Simulation summary

BO4PbV (space group Pnma) by DFT-r2SCAN (remark: the magnetic order is undecided) → maximum local magnetic moment 1.49 Bohr magnetons, saturation magnetization 0.00 T, min(E_non-FM) − E_FM 0.0 meV per magnetic atom
MnN3PZn (space group Cc) by r2SCAN+rVV10 → magnetization M 0.00 Bohr magnetons per atom
CdIn2Te4 (cadmium indium telluride) (space group R-3m) by r2SCAN+rVV10 → E_form -0.41 eV per atom
TaNiB (space group Pnma) by DFT-r2SCAN → volume 10.8 Å^3/atom
Br7Ca3Cs3H2 (space group P4/mmm) by G0W0 with the Bethe-Salpeter equation (from r2SCAN) → computed optical bandgap at the G0W0/BSE level 5.55 eV, lowest direct excitonic transition energy from G₀W₀ and the Bethe–Salpeter equation 5.55 eV, computed binding energy of the exciton associated with the optical gap 1.01 eV
As2KNaO12Te2 (space group P2) by r2SCAN+rVV10 → modulus of elasticity in shear 37.3 GPa, Young's modulus 95.3 GPa
Zr-Ag compound ZrAg (space group Cmcm) by DFT-r2SCAN → maximum local magnetic moment 0.19 Bohr magnetons, saturation magnetization 0.09 T, spin polarization ratio at the Fermi energy (absolute value) 19 %, min(E_non-FM) − E_FM 9 meV per magnetic atom
GdMg5Pt2 (space group Immm) by DFT-r2SCAN → maximum local magnetic moment 7.11 Bohr magnetons, saturation magnetization 0.00 T, spin polarization ratio at the Fermi energy (absolute value) 0.0 %, min(E_non-FM) − E_FM -9 meV per magnetic atom
Fe-Ir compound FeIr3 (space group P63/mmc) by r2SCAN with spin-orbit coupling, self-consistent → self-consistent r2SCAN magnetocrystalline anisotropy constant K 4.26 MJ/m³, MCA energy per magnetic atom calculated self-consistently with r²SCAN 1.463 meV
BaCr3La3O12Ti (space group Pmmm) by r2SCAN+U → volume 11.9 Å^3/atom
Lu2Mo3O12 (space group P-4) by DFT-HSE06 → computed energy band gap 4.10 eV
RaHfN2 (space group P4/nmm) by DFT-r2SCAN → optical dielectric constant calculated with r2SCAN 6.47